crystal; symmetry; theory; remark; Y3LuB4–Y3LuGa4 mixing energy (Cm endmembers as reference) [meV/atom]
Y3LuGa3B; Cm, monoclinic; LAK; doubtful: it includes the strain energy of another functional's geometry; 140.6
Y3LuGa2B2; Cm, monoclinic; r2SCAN meta-GGA; doubtful: the cell and its end members may not have kept one structure; 196.8